Calculated properties

We ran GGA-PBE on substitutional Ga on the Ge site (site 2 of 2) in Pt₂Ge (space group P31m) (on 1 of 9 sublattice sites) and found that its energy of substitution is -0.3 eV.